Simulation summary

We ran ωB97X-D3(BJ) on gaseous AlCl(PH3)⁺ (doublet, cation of: chloro(phosphine)aluminium) and found that its zero-point energy is 0.788 eV, its lowest harmonic wavenumber is 68 cm-1 and its highest harmonic wavenumber is 2559 cm-1.
We ran ωB97X-D3(BJ) on gaseous CF2ClI (name: chlorodifluoroiodomethane) and found that its zero-point energy is 0.335 eV, its lowest harmonic wavenumber is 191 cm-1 and its highest harmonic wavenumber is 1165 cm-1.
We ran ωB97X-D3(BJ) on gaseous SnMe2I2⁺ (doublet, rearranged, cation of: diiododimethyltin) and found that its zero-point energy is 2.029 eV.
We ran ωB97X-D3(BJ) on gaseous MgCp⁻ (singlet, anion of: (cyclopentadienyl)magnesium) and found that its zero-point energy is 2.246 eV.